Computed values

Q: What does PBEsol give for the holmium ruthenium germanide HoRu₂Ge₂ (space group #139)?
A: The cell parameter a is 4.209 Å, the c-axis lattice parameter is 9.817 Å, the density ρ is 9.785 g/cm³ and the average distance from each atom to its closest neighbor is 2.577 Å.
In experiments on it, a = 4.211, c = 9.801 Å (CeAl2Ga2 type).

Task: estimate the PBEsol result for Mg₂Cd₂Te₃Se (space group #5) (under biaxial strain of -1.5% in the (001) plane).
Answer: cell parameter a 13.99 Å, lattice constant b 6.250 Å, c-axis lattice parameter 6.452 Å, density ρ 4.830 g/cm³, average distance from each atom to its closest neighbor 2.666 Å and shortest center-to-vertex distance in the Se coordination polyhedron 2.570 Å